Calculated properties

Task: estimate the r2SCAN meta-GGA result for the (10-10) surface of Rb2LiTiCl6 [P-3m1] (18.1 Å film).
Answer: ionization potential (IP) 4.02 eV

Task: estimate the DFT (PBEsol) result for the (10-10) surface plane of RuZn2Si (ruthenium zinc silicide) [P6_3/mmc] (10.3 Å thick layer).
Answer: computed band gap 0.00 eV

Task: estimate the HSE06 hybrid DFT result for Sn_Nb in NbVO5 (niobium vanadium oxide) [Pnma] (sublattice concentration 1/4).
Answer: computed largest gap near EF 3.358 eV and computed HOMO-LUMO energy gap ΔEHL 0.000 eV

Q: What does PET-OMat-S+D3(BJ) (machine-learned potential) give for V_Se^{0} (next to 1 Cd and 3 Zn) in CdZn3S2Se2 [R3m] (32 atoms per supercell, pure elements as reference)?
A: The defect formation energy is 3.23 eV.

Q: What does r2SCAN meta-GGA give for the (0001) surface plane of intermetallic Rh2Au3Zn4 [P-3m1] (8.2 Å thick layer)?
A: The WF is 4.70 eV.

Q: What does DFT (PBEsol) give for the (11-20) surface plane of Zr2TiVC4 (zirconium titanium vanadium carbide) [R3m] (6.3 Å thick layer)?
A: The density of states within about 0.2 eV of the Fermi energy is 0.452 states/eV per atom.

Task: estimate the DFT (PBEsol) result for V6CrRu [P4/mmm] (remark: doubtful: two programs disagree under PBEsol).
Answer: refractive index at 589 nm 3.810, Im(ñ) at 589 nm 4.307, refractive index at 193 nm 0.854 and Im(ñ) at 193 nm 2.419

Task: estimate the rev-vdW-DF2 result for ordered Cd0.375Hg0.625O [P1].
Answer: E_form -0.68 eV atom⁻¹

Task: estimate the r2SCAN meta-GGA result for Ni_Ta in A15 Ta3Sn (sublattice concentration 1/24).
Answer: substitutional energy 0.31 eV

Q: What does rev-vdW-DF2 give for the (10-10) surface plane of AlSiO3 [P-31m] (16.4 Å thick layer)?
A: The CBM depth below vacuum is 2.45 eV.

Q: What does SOGGA give for HfTaNbTe6 (hafnium tantalum niobium telluride) [Cm] (remark: doubtful: it includes the strain energy of another functional's geometry)?
A: The E_form is -0.50 eV atom⁻¹.

Q: What does r2SCAN meta-GGA give for In_Cd in CsMg2Cd2As3 (cesium magnesium cadmium arsenide) [Pmmm] (sublattice concentration 1/8)?
A: The lattice parameter along the a axis is 4.448 angstrom, the b-axis lattice constant is 4.603 angstrom, the c is 10.84 angstrom, the mean distance between the dopant and its 4 nearest neighbours is 2.726 angstrom and the ΔV_atom/V_atom is 0.846 %.